Simulation summary

DFT-PBEsol run on Y6AuSe5 (C2/m) finished: lowest optical phonon at the zone centre (negative if imaginary) = 75.05 cm⁻¹
EAM (force field) run on MgNi2Cu3 (R-3m) (remark: doubtful: it relaxed to a cell whose proportions differ from the given one's by over 8%) finished: lowest optical phonon at the zone centre (negative if imaginary) = 47.15 cm⁻¹
MACE-MPA-0 (machine-learned potential) run on Ta3Ru4Al (R-3m) finished: lowest optical phonon at the zone centre (negative if imaginary) = 85.18 cm⁻¹
PET-OMat-S (machine-learned potential) run on BaCu2In (R-3m) finished: lowest optical phonon at the zone centre (negative if imaginary) = 46.07 cm⁻¹
rVV10 run on In3Ga5Se4S4 (Pm) finished: lowest optical phonon at the zone centre (negative if imaginary) = 41.17 cm⁻¹
MACE-MPA-0 (machine-learned potential) run on Sc2RhGeSi (C2/m) finished: lowest optical phonon at the zone centre (negative if imaginary) = 95.97 cm⁻¹
DFT-PBEsol run on Fr2NbBr6 (Fm-3m) finished: lowest optical phonon at the zone centre (negative if imaginary) = 35.91 cm⁻¹
SevenNet-l3i5 (machine-learned potential) run on ScInCrF6 (C2) finished: lowest optical phonon at the zone centre (negative if imaginary) = 60.29 cm⁻¹
EAM (force field) run on TiAu9 (C2/m) finished: lowest optical phonon at the zone centre (negative if imaginary) = 39.09 cm⁻¹
DFT-PBEsol run on La5SnTe4 (I4/m) finished: lowest optical phonon at the zone centre (negative if imaginary) = 51.25 cm⁻¹
DFT (r2SCAN) run on HfMn4P2 (P42/mnm) finished: lowest optical phonon at the zone centre (negative if imaginary) = 87.42 cm⁻¹
DFT-PBEsol run on TiTaWRu (P4mm) finished: lowest optical phonon at the zone centre (negative if imaginary) = 124.9 cm⁻¹
SevenNet-l3i5 (machine-learned potential) run on TiPdIn (P-62m) finished: lowest optical phonon at the zone centre (negative if imaginary) = 31.36 cm⁻¹
DFT-PBEsol run on Sc2Ni3Zn (P6_3/mmc) finished: lowest optical phonon at the zone centre (negative if imaginary) = 88.11 cm⁻¹
PET-OMat-S (machine-learned potential) run on YSc8 (I4/mmm) finished: lowest optical phonon at the zone centre (negative if imaginary) = 114.3 cm⁻¹
DFT-PBEsol run on Sc6Te2Se (C2/m) finished: lowest optical phonon at the zone centre (negative if imaginary) = 80.26 cm⁻¹
PET-MAD-S 1.6 (machine-learned potential) run on W8Ru (I4/mmm) finished: lowest optical phonon at the zone centre (negative if imaginary) = 112.1 cm⁻¹
SevenNet-0 (machine-learned potential) run on Y2Pd2Al (P4/mbm) finished: lowest optical phonon at the zone centre (negative if imaginary) = 22.98 cm⁻¹
EAM (force field) run on Co2Pt5Ni3 (C2/m) finished: lowest optical phonon at the zone centre (negative if imaginary) = 62.00 cm⁻¹
DFT-PBEsol run on Rb2ZnGe (Cmcm) finished: lowest optical phonon at the zone centre (negative if imaginary) = 40.58 cm⁻¹
PET-OMAD-S (machine-learned potential) run on HfTa6Mo2 (C2/m) finished: lowest optical phonon at the zone centre (negative if imaginary) = 62.38 cm⁻¹
rVV10 run on NiSeS (R-3m) finished: lowest optical phonon at the zone centre (negative if imaginary) = 38.93 cm⁻¹
PET-OMat-S (machine-learned potential) run on CoAu8 (I4/mmm) (remark: not the ground state) finished: lowest optical phonon at the zone centre (negative if imaginary) = 48.78 cm⁻¹
DFT-PBEsol run on NaAlPo2 (I4/mcm) finished: lowest optical phonon at the zone centre (negative if imaginary) = 47.66 cm⁻¹
DFT-PBEsol run on Ti2Se3 (P2_1/m) finished: lowest optical phonon at the zone centre (negative if imaginary) = 98.87 cm⁻¹
EAM (force field) run on TaW5Mo6 (Immm) finished: lowest optical phonon at the zone centre (negative if imaginary) = 113.0 cm⁻¹
PET-MAD-S 1.6+D3(BJ) (machine-learned potential) run on GeBiTe3 (P-31m) finished: lowest optical phonon at the zone centre (negative if imaginary) = 29.45 cm⁻¹
MACE-MPA-0 (machine-learned potential) run on PtPd5 (C2/m) finished: lowest optical phonon at the zone centre (negative if imaginary) = 92.75 cm⁻¹
DFT-PBEsol run on Sr2ScBiO6 (P2_1/c) finished: lowest optical phonon at the zone centre (negative if imaginary) = 83.13 cm⁻¹
DFT-PBEsol run on BaAu6Ge (R-3m) finished: lowest optical phonon at the zone centre (negative if imaginary) = 38.94 cm⁻¹
DFT-PBEsol run on ScAlGe (C2/m) finished: lowest optical phonon at the zone centre (negative if imaginary) = 115.7 cm⁻¹
PET-MAD-S 1.6 (machine-learned potential) run on ordered In0.4Al0.6As (Cm) finished: lowest optical phonon at the zone centre (negative if imaginary) = 54.25 cm⁻¹